DFT results

With r2SCAN+D3(BJ), we obtain for PtPdSe3S (space group #8) a ΔE_mix vs. C2/m PtPdS4 and C2/m PtPdSe4 of 3.412 meV atom⁻¹.
Calculations on PtPdSeS3 (space group #8) with TPSS (remark: doubtful: it includes the strain energy of another functional's geometry) yield a ΔE_mix vs. C2/m PtPdS4 and C2/m PtPdSe4 of 6.180 meV atom⁻¹.